Computed values

PbHg3Te4 (Amm2, orthorhombic), Amm2 order by HSE06 → calculated band gap 0.0 eV
BaAg2SiS3Se (Cmm2) by PBEsol → calculated band gap 0.6 eV
ZnMoSe4 (P2/c) by AM05 → calculated band gap 0.0 eV
ordered Zn0.25Hg0.75Te (Amm2, orthorhombic), on the lattice of CdHg3Te4 by MS2 → calculated band gap 0.0 eV
ordered NbSn1.5Ge0.5 (Fdd2, orthorhombic), +1.2% uniaxial strain along [001] by PBEsol → calculated band gap 0.0 eV
MoCo3NiSi7 (Pmm2) by HSE06 → calculated band gap 0.0 eV
MgVN2 (P6_3/mmc, hexagonal), on the lattice of MgMoN2 by HSE06 (remark: doubtful) → calculated band gap 0.4 eV
MgHg3S4 (R3m), -1% uniaxial strain along [1-100] by HSE06 → calculated band gap 1.0 eV
Hf2Mn2N (Cmmm, orthorhombic) by optB86b-vdW → calculated band gap 0.0 eV
TiAu4 (I4/m, tetragonal), +0.5% uniaxial strain along [100] by HISS → calculated band gap 0.0 eV
WV2O6 (C2) by PBEsol (remark: not the ground state) → calculated band gap 0.0 eV
SrTiO3 (Imma) by GW (G0W0@HSE06) → calculated band gap 3.6 eV [measured: SrTiO3 (Pm-3m): band gap 3.2 eV (bulk)]
C6H10Cl4N4Sn (P-1, triclinic) by HSE06+D3 → calculated band gap 2.5 eV
Ba4Zn6TlGaSn8 (I-42m) by HSE06 → calculated band gap 0.0 eV
CsMg2Cu2As3 (Pmmm, orthorhombic), at 0.5 GPa by HSE06 → calculated band gap 0.0 eV
Ta4Ni (I4/m, tetragonal), on the lattice of Ta4Pd by r2SCAN → calculated band gap 0.0 eV